Simulation summary

DFT-r2SCAN predicts that Y₃GaAl₂ [P3̄m1] has a magnitude of the Al quadrupole coupling constant of 0.579 MHz and a highest ν_NQR(Al) of 0.174 MHz.
DFT-r2SCAN gives BaCu₂Ga₅ [Immm] a magnitude of the Cu quadrupole coupling constant of 3.18 MHz and a highest ν_NQR(Cu) of 1.67 MHz.